First-principles data

| Compound | Symmetry | System | Functional | Result |
|---|---|---|---|---|
| SrZn3Ga9 | P-1 | neutral gallium vacancy (V_Ga) (next to 8 Ga, 2 Sr and 2 Zn), 26-atom cell | DFT-HSE06 | electronic DOS in a window of about ±0.4 eV centered on the Fermi energy 0.311 states/eV per atom |
| Bi3SbAsSe2 | P-1 | - | PET-MAD-S 1.6 (machine-learned potential) | bulk modulus B0 32 GPa |
| Ta3Mo5 | I4/mmm | (100) facet, 9.0 Å film | DFT-PBEsol | calculated band gap 0.00 eV |
| IrCu3 | R-3m | (11-20) surface, 6.5 Å film | DFT-r2SCAN | electron work function 4.54 eV |
| gadolinium orthotantalate | P2/c | rhenium dopant on a tantalum site (Re_Ta), 1 in 4 | SevenNet-l3i5+D3(BJ) (machine-learned potential) | substitutional energy 5.97 eV |
| Hg2Zn3S4Se | I-4m2 | neutral antisite zinc on the mercury sublattice (Zn_Hg), 30-atom cell | B1WC | calculated widest gap in the density of states around EF 1.592 eV; calculated E_LUMO − E_HOMO 1.592 eV |
| K3PdH5 | P4/mbm | barium dopant on a potassium site (Ba_K) (10-fold site), 1 in 12 | DFT-r2SCAN | lattice parameter a 7.356 Å; cell parameter along the c axis 5.796 Å; mean dopant-site bond length (CN = 10) 2.926 Å; relative change in volume per atom 0.448 % |
| Ti3Sn | Pm-3m | gold dopant on a tin site (Au_Sn), 1 in 8 | DFT-r2SCAN | substitutional energy 0.03 eV |